compound, space group, case, theory, result
orthorhombic PtSi, Pnma, "(010) surface, 5.4 Å film", GGA-PBE, density of states within about 0.2 eV of the Fermi level 0.406 states/eV per atom
Ag2AuTi, P4/mmm, "(1 1 0)-oriented surface, 9.5 Å film", GGA-PBE, density of states within about 0.2 eV of the Fermi level 0.686 states/eV per atom; spin polarisation near the Fermi level 14.31 %; largest spin moment on one atom 1.234 μB